When CoNbP [P-62m] is calculated with HSE06, the computed band gap is 0.0 eV.
We ran HISS on BaCoLa2 [P-3m1] and found that its computed band gap is 0.0 eV.
When the (0001) surface of Fe7Co2 [P-3m1] (7.3 Å film) is calculated with HSE06, the computed band gap is 0.0 eV.
We ran HSE06+D3(BJ) on a nanosheet of AsHf2SiTe2 [P-4m2] (2-layer slab) and found that its computed band gap is 0.0 eV.
When the BiCsRbTl(010) surface [Imm2] (12.5 Å thick film) is calculated with HSE06, the computed band gap is 0.4 eV.
We ran PBEsol on a (010)-oriented film of BeS2Zn (around 7 Å thick, {110} surface in the parent cubic setting) and found that its computed band gap is 3.0 eV.
When the Cu2InMg(110) surface [Fm-3m] (6.6 Å thick film) is calculated with HSE06, the computed band gap is 0.0 eV.
When the Au3Mg2SnSr3(010) surface [Amm2] (13.5 Å thick film) is calculated with HSE06, the computed band gap is 0.0 eV.